crystal; space group; system; functional; remark; result
InAl4AsSb4; R3m; Pb substituting for In, 1 in 4; SOGGA11; doubtful: it includes the strain energy of another functional's geometry; substitution energy 0.9 eV
Au-Ag compound Au8Ag; I4/mmm; -; EAM (force field); -; lowest optical phonon at the zone centre (negative if imaginary) 63.54 cm⁻¹